Computed values

We ran DFT-r2SCAN on InGaN2 (P-4m2) (temperature: 300, carriers: electrons, doping: 19) and found that its longitudinal modulus used as AMSET input is 266 GPa.